Simulation summary

| compound | symmetry | system | method | remark | defect formation enthalpy ΔH<sub>f</sub> [eV] |
|---|---|---|---|---|---|
| CdSiN<sub>2</sub> | R3m, #160 | neutral Si<sub>i</sub>, 28-atom cell, from the pure elements | PBE | doubtful | -0.06 |
| ordered LaMg<sub>0.75</sub>Zn<sub>0.25</sub> | Im-3m, #229 | neutral v<sub>La</sub>, 32-atom cell, from the pure elements | r2SCAN | - | 2.03 |
| NbWSe<sub>4</sub> | P-6m2, #187 | neutral W<sub>Se</sub> (next to 3 Nb), 24-atom cell, from the pure elements | LDA | doubtful: it includes the strain energy of another functional's geometry | 4.83 |
| KTaO<sub>3</sub> | Pm-3m, #221 | neutral v<sub>K</sub>, 35-atom cell, from the pure elements | SevenNet-0+D3(BJ) (machine-learned potential) | - | 3.97 |
| MoSi2-type Hf<sub>2</sub>Cu | I4/mmm, #139 | neutral Hf<sub>Cu</sub>, under -0.8% of biaxial strain in the (001) plane, 27-atom cell, Cu-rich | rev-vdW-DF2 | doubtful: it includes the strain energy of another functional's geometry | 3.09 |
| GeSb<sub>2</sub>Te<sub>4</sub> | R3m, #160 | neutral Sb<sub>Ge</sub>, 28-atom cell, from the pure elements | r2SCAN+rVV10 | - | 0.35 |
| tetragonal CaPbB4C4 | I422 | neutral Ca-on-Pb antisite defect (CaPb), 40 atoms per supercell, pure elements as reference | PBE | - | -3.71 |
| In<sub>4</sub>AsN<sub>3</sub> | P-43m, #215 | neutral v<sub>In</sub>, 32-atom cell, from the pure elements | revPBE | doubtful: it includes the strain energy of another functional's geometry | 0.43 |
| Pb<sub>3</sub>S<sub>2</sub>Se | I4/mmm, #139 | neutral Cu<sub>i</sub>, 30-atom cell, from the pure elements | PET-OMat-S (machine-learned potential) | - | 1.03 |
| WMo2ReSe8 | Pmm2 | neutral Re-on-Mo antisite (site 1 of 2), 24-atom cell, from the pure elements | PET-MAD-S 1.6 (machine-learned potential) | doubtful: it includes the strain energy of another functional's geometry | 1.55 |
| ordered In<sub>0.75</sub>Ga<sub>0.25</sub>As | P1, #1 | neutral As<sub>In</sub> (site 3 of 3), 32-atom cell, from the pure elements | PBEsol | doubtful | 1.54 |
| rock salt HfN | Fm-3m, #225 | neutral v<sub>Hf</sub>, 32-atom cell, N-rich | PBEsol | - | -1.28 |
| TaNbCN | R3m, #160 | neutral v<sub>C</sub>, 28-atom cell, from the pure elements | LDA | - | 1.00 |
| Ga<sub>4</sub>N<sub>2</sub>PAs | P3m1, #156 | neutral v<sub>Ga</sub> (next to 3 N), 32-atom cell, from the pure elements | SevenNet-l3i5 (machine-learned potential) | - | 2.27 |
| ordered YSc<sub>0.5</sub>In<sub>0.5</sub>N<sub>2</sub> | I-4m2, #119 | neutral Y<sub>Sc</sub>, 32-atom cell, from the pure elements | r2SCAN | - | 0.19 |
| 2H-MoS<sub>2</sub> | P6<sub>3</sub>/mmc, #194 | neutral v<sub>S</sub>, under +1.5% of biaxial strain in the (0001) plane, 24-atom cell, S-rich | SevenNet-0+D3(BJ) (machine-learned potential) | - | 3.23 |